Relaxed structures from a DFT study of Te on P's site at the P core of the 30° Shockley partial in InP (F-43m)

They can include metastable forms and reference structures, such as a clean host or a free molecule. Learned potentials proposed many of the starting structures, and made any amorphous part.

The defect in the dipole's cell (In288P287Te, charge -1), relaxed in r2SCAN:
576
Lattice="22.3452 -20.4671 0.9988 21.172 20.4671 -0.9253 0 0 16.707" pbc="T T T"
P 13.013 9.794 -0.41
In 27.56 7.233 -0.255
P 27.528 9.791 -0.253
In 15.441 10.634 -0.278
In 29.923 10.676 -0.338
P 17.899 6.384 -0.232
P 25.154 6.381 -0.196
In 20.317 7.228 -0.194
P 20.294 9.785 -0.207
In 22.708 10.637 -0.201
P 15.471 13.194 -0.249
P 22.718 13.196 -0.158
In 17.896 14.042 -0.169
In 25.128 14.055 -0.194
P 17.966 16.599 -0.072
P 25.173 16.614 -0.102
P 13.322 -0.447 0.049
In 15.722 0.429 0.005
In 20.389 17.466 -0.047
In 28.002 -2.979 0.23
In 13.487 -2.994 0.277
P 32.979 -3.742 0.366
In 11.133 -6.382 0.473
In 32.954 -6.322 0.48
P 11.083 -3.816 0.453
P 8.737 -7.246 0.628
In 6.412 -2.995 0.741
In 35.418 -2.929 0.851
P 6.603 -0.428 0.868
In 4.202 0.442 0.971
P 42.937 -0.443 1.119
In 40.552 0.426 1.179
P 4.425 2.996 1.248
P 35.617 -0.397 1.284
In 6.859 3.865 1.291
P 6.925 6.417 1.413
In 35.928 3.884 1.521
P 35.976 6.434 1.558
In 9.37 7.207 1.606
P 11.88 2.945 1.717
P 33.523 3.128 1.689
In 31.152 7.298 1.703
P 31.135 9.843 1.732
In 11.801 10.673 1.66
In 14.305 3.831 1.841
P 14.248 6.388 1.76
P 28.769 6.392 1.827
In 16.674 7.229 1.846
P 16.66 9.788 1.821
In 26.316 10.626 1.843
P 19.191 2.976 1.943
In 28.832 3.831 1.887
P 21.531 6.377 1.9
In 23.942 7.224 1.892
P 23.907 9.779 1.885
In 19.081 10.636 1.88
P 19.101 13.194 1.921
P 26.3 13.179 1.89
In 21.517 14.051 1.939
P 31.266 -0.455 1.975
P 26.434 2.972 1.953
In 21.602 3.822 1.961
P 21.578 16.609 2.035
In 23.992 17.483 2.006
P 16.942 -0.428 2.111
P 24.186 -0.441 2.099
In 19.342 0.424 2.091
In 26.584 0.418 2.066
In 12.308 0.464 2.182
P 19.528 -17.482 2.303
In 21.935 -16.619 2.257
P 22.009 -14.06 2.339
In 24.425 -13.207 2.345
P 19.592 -7.238 2.348
In 22.002 -6.392 2.333
P 21.937 -3.837 2.252
In 17.09 -2.98 2.27
In 24.348 -2.992 2.262
In 33.508 0.662 2.333
In 17.205 -13.193 2.398
P 17.209 -10.639 2.422
P 24.45 -10.648 2.371
In 19.616 -9.793 2.373
In 26.872 -9.806 2.415
P 26.862 -7.247 2.38
In 14.75 -6.396 2.427
P 14.693 -3.841 2.363
P 29.237 -3.84 2.351
In 31.656 -2.952 2.39
In 12.372 -9.788 2.538
In 29.284 -6.397 2.456
P 31.734 -10.683 2.557
P 12.343 -7.232 2.554
P 34.168 -7.218 2.598
In 7.529 -6.449 2.743
In 9.948 -3.224 2.661
In 36.602 -6.399 2.828
P 7.522 -3.901 2.829
P 36.66 -3.84 2.922
In 39.108 -3.011 3.023
In 7.527 0.539 3.044
P 3.012 -0.422 3.076
In 0.61 0.432 3.146
P 39.363 -0.462 3.247
In 36.975 0.37 3.356
P 8.052 3.02 3.414
Te 10.028 -0.536 3.497
P 37.1 2.953 3.572
P 10.575 6.302 3.724
In 34.776 7.278 3.654
In 10.558 3.707 3.753
In 32.383 3.99 3.805
P 32.348 6.519 3.795
In 12.994 7.205 3.831
P 13.007 9.782 3.769
In 29.928 10.651 3.841
P 17.898 6.382 3.946
In 27.561 7.235 3.918
P 27.527 9.789 3.923
In 15.433 10.633 3.9
P 15.46 13.198 3.928
P 15.552 2.966 3.957
P 30.04 2.969 3.961
In 17.966 3.827 4.018
In 25.223 3.822 4.034
P 25.156 6.379 3.977
In 20.317 7.226 3.984
P 20.292 9.783 3.97
In 22.706 10.634 3.978
P 22.712 13.192 4.021
In 17.886 14.042 4.012
In 25.121 14.05 3.993
In 30.128 0.389 4.103
P 22.822 2.97 4.056
P 17.95 16.6 4.117
P 25.163 16.609 4.082
In 20.372 17.469 4.132
P 27.74 -0.452 4.19
P 20.582 -0.435 4.176
In 15.805 0.42 4.234
In 22.977 0.418 4.172
P 23.133 -17.475 4.34
In 25.556 -16.616 4.342
In 20.72 -2.986 4.328
In 18.318 -16.63 4.4
P 25.633 -14.056 4.434
In 20.801 -13.21 4.432
P 23.216 -7.244 4.429
In 18.379 -6.392 4.434
P 18.318 -3.839 4.352
P 25.572 -3.847 4.37
In 27.99 -2.995 4.414
P 13.425 -0.434 4.351
P 18.394 -14.068 4.473
In 28.057 -13.206 4.503
P 20.82 -10.65 4.459
P 28.094 -10.643 4.518
In 16.002 -9.798 4.517
In 23.233 -9.801 4.456
P 15.977 -7.247 4.497
In 25.634 -6.403 4.458
P 32.99 -3.731 4.54
In 13.517 -2.995 4.469
P 13.598 -10.644 4.598
In 30.524 -9.798 4.626
P 30.536 -7.224 4.565
In 11.174 -6.473 4.709
In 32.956 -6.315 4.656
P 8.75 -7.27 4.812
P 11.156 -3.932 4.77
In 6.396 -2.988 4.953
In 35.455 -2.972 5.021
In 33.59 0.655 5.129
P 6.508 -0.425 5.167
In 4.132 0.445 5.229
P 42.899 -0.437 5.288
In 40.504 0.426 5.37
P 4.404 2.998 5.442
P 35.831 -0.474 5.486
In 6.842 3.851 5.518
P 6.918 6.407 5.608
In 35.953 3.892 5.673
P 35.981 6.439 5.728
In 9.363 7.201 5.786
In 11.796 10.671 5.836
P 11.839 2.869 5.904
P 33.565 3.105 5.862
P 14.231 6.346 5.935
In 31.144 7.292 5.905
P 31.136 9.832 5.92
In 14.274 3.775 6.014
In 28.82 3.83 6.029
P 28.761 6.388 6.001
In 16.656 7.21 6.021
P 16.65 9.773 5.995
In 26.319 10.626 6.021
P 19.208 2.978 6.117
P 26.424 2.969 6.126
In 21.615 3.827 6.138
P 21.537 6.381 6.076
In 23.947 7.225 6.066
P 23.91 9.78 6.062
In 19.072 10.623 6.056
P 19.093 13.181 6.095
P 26.309 13.179 6.067
In 21.507 14.041 6.116
P 31.47 -0.383 6.18
P 21.56 16.598 6.208
In 23.97 17.471 6.187
P 17.05 -0.444 6.294
P 24.16 -0.446 6.284
In 19.422 0.43 6.27
In 26.547 0.416 6.262
In 21.924 -16.617 6.435
P 21.933 -3.839 6.43
In 17.131 -2.997 6.447
In 24.344 -2.995 6.441
P 19.513 -17.481 6.479
P 22.004 -14.058 6.516
In 24.421 -13.203 6.523
P 24.45 -10.643 6.548
In 19.616 -9.793 6.549
P 19.589 -7.238 6.526
In 21.999 -6.393 6.51
P 14.746 -3.874 6.528
P 29.262 -3.816 6.526
In 12.098 0.358 6.456
In 17.21 -13.191 6.571
P 17.209 -10.639 6.6
In 26.873 -9.799 6.6
P 26.87 -7.237 6.56
In 14.782 -6.424 6.602
In 29.294 -6.379 6.633
In 31.684 -2.907 6.567
P 31.73 -10.688 6.733
In 12.398 -9.875 6.717
P 12.407 -7.343 6.737
P 34.163 -7.221 6.773
In 7.54 -6.444 6.915
In 9.948 -3.119 6.908
In 36.597 -6.405 7.016
P 7.536 -3.898 7.015
P 36.645 -3.847 7.127
In 39.082 -2.994 7.207
P 2.925 -0.435 7.279
In 0.554 0.441 7.322
In 7.664 0.434 7.304
P 39.301 -0.441 7.454
In 36.913 0.455 7.602
P 8.085 2.961 7.598
P 9.938 -0.643 7.731
P 37.095 3.01 7.762
In 34.776 7.245 7.843
In 10.567 3.719 7.935
P 10.578 6.307 7.899
P 13.007 9.781 7.942
In 32.366 3.897 7.955
P 32.358 6.449 7.964
In 12.997 7.205 8.002
In 29.919 10.648 8.019
P 15.563 2.968 8.126
P 30 2.997 8.129
P 17.9 6.384 8.119
In 27.559 7.223 8.099
P 20.29 9.783 8.146
P 27.524 9.777 8.101
In 15.434 10.625 8.076
P 15.464 13.187 8.104
In 30.178 0.45 8.21
P 22.828 2.971 8.237
In 17.975 3.83 8.186
In 25.231 3.824 8.215
P 25.153 6.378 8.157
In 20.318 7.227 8.158
In 22.704 10.632 8.154
P 22.707 13.188 8.197
In 17.886 14.037 8.185
In 25.117 14.043 8.167
P 27.785 -0.436 8.34
P 17.949 16.594 8.281
P 25.144 16.596 8.257
In 20.369 17.464 8.309
P 13.524 -0.495 8.416
P 20.592 -0.435 8.383
In 15.86 0.43 8.357
In 22.981 0.419 8.37
P 23.119 -17.47 8.52
In 25.542 -16.606 8.531
P 18.33 -3.844 8.545
P 25.579 -3.837 8.546
In 20.728 -2.987 8.514
In 18.326 -16.616 8.584
P 25.626 -14.048 8.615
In 20.8 -13.203 8.611
P 20.819 -10.644 8.638
In 23.233 -9.796 8.634
P 23.217 -7.238 8.606
In 18.385 -6.398 8.621
In 25.636 -6.395 8.635
In 13.559 -3.045 8.626
In 27.999 -2.98 8.584
P 18.392 -14.056 8.654
In 28.057 -13.216 8.697
P 28.092 -10.65 8.7
In 16.001 -9.809 8.701
P 15.984 -7.257 8.69
P 30.532 -7.228 8.741
P 32.977 -3.741 8.72
P 13.603 -10.677 8.803
In 30.52 -9.803 8.802
In 11.191 -6.575 8.838
In 32.952 -6.322 8.834
P 11.239 -4.065 8.846
P 8.746 -7.279 8.986
In 6.368 -2.989 9.124
In 35.418 -2.927 9.204
P 6.423 -0.437 9.333
In 4.081 0.46 9.391
P 42.895 -0.444 9.473
In 40.52 0.429 9.53
P 35.621 -0.395 9.636
P 4.407 3.003 9.617
In 6.874 3.8 9.699
P 6.927 6.369 9.788
In 35.929 3.881 9.881
P 35.975 6.431 9.928
P 9.991 -0.658 9.988
P 33.522 3.126 10.046
In 9.364 7.197 9.963
In 11.797 10.669 10.012
P 11.901 2.906 10.06
P 14.25 6.377 10.108
In 31.151 7.284 10.058
P 31.138 9.826 10.088
In 14.308 3.815 10.184
In 28.831 3.826 10.242
P 28.767 6.385 10.183
In 16.673 7.225 10.198
In 23.947 7.229 10.245
P 16.658 9.784 10.174
P 23.914 9.784 10.238
In 19.078 10.631 10.234
In 26.323 10.634 10.195
P 26.321 13.188 10.237
P 31.266 -0.454 10.331
P 19.202 2.98 10.293
P 26.433 2.97 10.309
In 21.61 3.827 10.313
P 21.536 6.382 10.252
P 19.093 13.189 10.275
In 21.508 14.043 10.293
In 12.272 0.381 10.442
In 26.586 0.416 10.426
P 21.555 16.599 10.388
In 23.965 17.472 10.361
P 17.009 -0.435 10.479
P 24.188 -0.44 10.467
In 19.389 0.43 10.458
In 21.92 -16.611 10.617
P 21.938 -3.836 10.616
In 17.127 -2.987 10.628
In 24.35 -2.991 10.621
P 19.514 -17.48 10.659
P 22 -14.054 10.694
In 24.416 -13.201 10.704
P 24.445 -10.643 10.726
In 19.615 -9.793 10.732
P 19.592 -7.238 10.713
P 26.859 -7.245 10.737
In 22.002 -6.391 10.692
P 14.746 -3.869 10.723
P 29.235 -3.839 10.705
In 31.655 -2.952 10.744
In 33.51 0.66 10.688
In 17.203 -13.194 10.757
P 17.207 -10.64 10.787
In 26.868 -9.804 10.777
In 14.774 -6.419 10.783
In 29.282 -6.397 10.81
P 31.73 -10.691 10.909
In 12.394 -9.86 10.908
P 12.395 -7.325 10.93
P 34.164 -7.221 10.95
In 9.999 -3.111 10.852
In 7.55 -6.414 11.087
In 36.598 -6.401 11.181
P 7.576 -3.868 11.164
P 36.655 -3.842 11.276
In 7.881 0.351 11.339
In 39.102 -3.012 11.38
P 2.9 -0.436 11.449
In 0.534 0.443 11.512
P 39.357 -0.464 11.61
In 36.971 0.369 11.716
P 8.158 2.899 11.765
P 37.096 2.952 11.933
In 34.777 7.28 12.03
In 10.612 3.718 12.098
P 10.592 6.309 12.068
P 13.011 9.789 12.119
In 32.384 3.991 12.161
P 32.349 6.519 12.153
In 13.006 7.214 12.176
In 29.929 10.66 12.187
P 15.557 2.978 12.304
P 30.041 2.97 12.318
P 17.903 6.385 12.297
P 25.157 6.381 12.332
In 20.32 7.228 12.336
In 27.561 7.238 12.272
P 20.295 9.784 12.322
P 27.529 9.792 12.276
In 15.436 10.638 12.252
In 22.709 10.635 12.33
P 15.46 13.201 12.281
In 25.127 14.052 12.335
P 22.82 2.972 12.413
In 17.971 3.828 12.365
In 25.222 3.824 12.389
P 22.717 13.192 12.37
In 17.886 14.043 12.367
P 25.172 16.606 12.417
P 27.742 -0.451 12.549
In 15.761 0.429 12.525
In 22.973 0.42 12.541
In 30.13 0.39 12.46
P 17.947 16.6 12.473
In 20.37 17.468 12.491
P 13.387 -0.447 12.589
P 20.578 -0.432 12.562
P 23.12 -17.469 12.696
In 25.547 -16.606 12.706
P 18.319 -3.834 12.731
P 25.572 -3.844 12.728
In 20.72 -2.984 12.695
In 18.311 -16.629 12.759
P 18.39 -14.066 12.833
P 25.628 -14.048 12.79
In 20.797 -13.208 12.791
P 20.818 -10.648 12.818
In 23.231 -9.799 12.813
P 23.215 -7.242 12.787
In 18.379 -6.388 12.801
In 25.633 -6.398 12.813
In 13.506 -2.999 12.779
In 27.99 -2.993 12.77
In 28.063 -13.223 12.865
P 28.095 -10.655 12.872
In 16.002 -9.792 12.884
P 15.977 -7.241 12.876
P 30.536 -7.227 12.917
P 32.989 -3.732 12.894
P 13.6 -10.643 12.997
In 30.523 -9.802 12.978
In 11.164 -6.438 12.988
In 32.955 -6.316 13.009
P 11.143 -3.901 12.975
P 8.753 -7.263 13.154
In 6.4 -2.961 13.276
In 35.454 -2.974 13.377
P 6.53 -0.411 13.407
In 4.163 0.443 13.497
In 33.592 0.655 13.486
P 42.881 -0.44 13.671
In 40.492 0.425 13.74
P 35.831 -0.476 13.846
P 4.429 2.993 13.777
In 6.899 3.779 13.84
P 6.938 6.357 13.947
In 35.952 3.894 14.035
P 35.983 6.441 14.099
In 9.369 7.196 14.13
P 9.809 -0.571 14.219
P 11.897 2.926 14.245
P 33.565 3.105 14.219
In 11.798 10.671 14.187
P 14.252 6.382 14.285
In 31.146 7.309 14.259
P 16.661 9.788 14.347
P 31.134 9.852 14.273
In 14.302 3.819 14.364
In 28.821 3.837 14.383
P 21.535 6.379 14.43
P 28.765 6.397 14.355
In 16.674 7.229 14.373
In 23.946 7.227 14.421
P 23.913 9.783 14.415
In 19.082 10.633 14.409
In 26.322 10.635 14.373
P 19.103 13.19 14.448
P 26.315 13.188 14.413
P 31.472 -0.383 14.535
P 19.195 2.979 14.474
P 26.425 2.974 14.481
In 21.606 3.823 14.494
In 21.519 14.048 14.466
In 23.996 17.475 14.525
P 16.95 -0.426 14.644
P 24.159 -0.444 14.646
In 12.07 0.381 14.632
In 19.349 0.427 14.628
In 26.547 0.419 14.62
P 21.581 16.605 14.558
P 19.51 -17.482 14.835
In 21.92 -16.616 14.791
P 21.933 -3.838 14.793
In 17.091 -2.979 14.804
In 24.344 -2.993 14.8
P 22.003 -14.058 14.871
In 17.211 -13.187 14.932
In 24.419 -13.202 14.879
P 24.451 -10.642 14.902
In 19.616 -9.79 14.909
In 26.873 -9.795 14.946
P 19.589 -7.236 14.89
P 26.871 -7.235 14.91
In 21.999 -6.392 14.869
P 14.694 -3.833 14.891
P 29.264 -3.817 14.88
In 31.685 -2.907 14.921
P 17.21 -10.635 14.963
In 14.754 -6.387 14.958
In 29.296 -6.38 14.986
In 9.919 -2.94 15.038
P 31.732 -10.692 15.083
In 12.375 -9.791 15.083
P 12.353 -7.239 15.093
P 34.164 -7.221 15.126
In 7.543 -6.417 15.253
P 7.558 -3.876 15.332
In 36.598 -6.404 15.37
P 36.647 -3.847 15.482
In 7.89 0.412 15.504
In 39.086 -2.996 15.565
P 2.989 -0.431 15.594
In 0.603 0.436 15.672
P 39.303 -0.444 15.824
In 36.914 0.451 15.963
P 8.125 2.951 15.961
P 37.099 3.006 16.118
In 34.767 7.279 16.196
In 10.586 3.744 16.256
In 32.367 3.907 16.308
P 10.59 6.327 16.251
P 32.357 6.46 16.317
In 13.008 7.22 16.353
P 15.546 2.979 16.486
P 30.002 3.003 16.482
In 17.964 3.826 16.546
In 30.181 0.455 16.563
P 22.822 2.972 16.592
In 25.227 3.825 16.568
P 20.558 -0.434 16.728
P 27.789 -0.435 16.692
In 22.955 0.418 16.72
P 23.135 -17.472 16.865
In 18.329 -16.619 16.94
In 25.56 -16.614 16.863
P 18.303 -3.833 16.896
P 25.583 -3.838 16.899
In 20.707 -2.985 16.867
P 18.397 -14.059 17.008
P 25.635 -14.055 16.961
In 20.804 -13.205 16.967
In 28.063 -13.213 17.013
P 20.825 -10.646 16.992
P 28.095 -10.649 17.039
In 23.237 -9.797 16.988
P 15.964 -7.235 17.041
P 23.222 -7.239 16.96
In 18.37 -6.388 16.973
In 25.64 -6.395 16.987
In 15.993 -9.79 17.054
P 30.535 -7.229 17.094
P 13.587 -10.634 17.153
In 30.524 -9.804 17.152
